Computed values

Within HSE06 (partly with r2SCAN force constants) + T-matrix and Boltzmann transport, Ta substituting for In (TaIn) in InAs (charge +2, no free-carrier scattering, 1e20 defects/cm³, 300 K, relaxation-time approximation) (remark: the same calculation in r2SCAN missed its lab check on dopants that give free carriers; the defect's scattering is probably a little low; the change in the bonds probably reaches beyond the atoms calculated; from a small supercell, whose images affect the defect strongly) is found to have an upper cutoff frequency for 50% of the cumulative phonon thermal conductivity of 0.86 THz and a phonon mean-free-path threshold below which 50% of heat conduction occurs of 450 nm.
Within r2SCAN meta-GGA, the O interstitial (Oᵢ) in cubic RuSi [Pm-3m] is found to have a ΔV_rel, 216-site supercell of 11.9 Å3, a d_min(defect–Si) of 1.71 Å and a net atomic charge of the O defect atom from Bader analysis of -1.66 e.
Within HSE06 (relaxed in HSE06), interstitial O₂ in a-InGaZnO₄ (cooling rate 3 K/ps) (at a site beside a void where it rests at charge 0 as a triplet O2 molecule, with O bonded to Zn at 2.25 Å, and O bonded to In at 2.52 Å, Fermi level at the conduction band minimum, against O2 gas) (remark: a learned potential made the glass; not checked against measurements, and a related check on crystals missed; without dispersion; one site in one model) is found to have a charged-state formation energy (q = 0) of 1.34 eV, a charged-state formation energy (q = -1) of 0.35 eV and a charged-state formation energy (q = -2) of -0.14 eV.
A surface Si atom (bonded to 4 Ni and Si, and to N and Si of the adsorbate; 0.1 Å above the adsorbate-free surface's top heavy atom) beside intact adsorbed SiH3(NiPr2) on pristine (010) facet of Pnma NiSi (smallest lattice constant b) (coverage 0.89 per nm²) was studied in RPBE ΔSCF on r2SCAN+rVV10 geometries (remark: its lab check passed, but had no case like this; the thin slab distorts; the surface is metastable, as it has a lower form), where its Si 2p3/2 XPS peak position on a Fermi-referenced binding-energy scale calibrated with one measured line equals 100.18 eV and its Si 2p3/2 relative binding energy (substrate line set to zero) equals 0.50 eV.
An O atom (bonded to 2 In, 1 Ga and 1 Zn; to 2 In and 1 Ga without the defect; 2.76 Å from the defect) at an O vacancy (charge 0; the missing O was bonded to 3 In and 1 Zn; nearest metals In at 1.8 Å, Zn at 1.8 Å, In at 2.5 Å, In at 3.1 Å and Zn at 3.6 Å) in amorphous oxide with a metal composition of In:Ga:Zn = 4:2:3 was studied in HSE06 on r2SCAN geometries (remark: such values missed their lab check; a learned potential made the glass), where its NQCC C_Q for ¹⁷O equals 2.98 MHz.
Within r2SCAN+rVV10, one Ar atom in glassy Nb₂O₅ (at one cell's bottleneck, in a ring of 6 Nb and 6 O atoms, centred 2.04 Å from the nearest atom of the undisturbed glass, closest contact Ar to O 2.71 Å) (remark: not checked against measurements; a learned potential made the glass; bonds of the glass change) is found to have a percolation barrier for permeation through the glass, measured from the free gas of 0.87 eV, an overall diffusion barrier along the optimal minimum-energy path (MEP) through the glass, referenced to the lowest-energy site of 1.16 eV and a change in the permeation barrier due to zero-point motion of 0.03 eV.
Within PBEsol on HSE06 geometries, the Ni interstitial (Niᵢ) in m-HfO₂ (charge +1, spin 1/2, about Ci symmetry, nucleus: Ni with 4 O at 1.98 to 1.99 Å and 2 Hf at 2.47 to 2.48 Å, part of the defect and with the most spin) is found to have a local spin population from Voronoi analysis of 0.795 electrons.
Within B3LYP-D4/C-PCM, the third transition state in the aqueous cleavage of the Si-O bond of Si(OH)3-OGe(OH)3 (a cluster model of SiGe's oxide) by water (helped by H3PO4) (3 further explicit waters, etchant at 1 mol/L, associative path; at this point: H transfer) is found to have a Si–O distance to the leaving group of 1.868 Å and an imaginary frequency magnitude of 617 1/cm.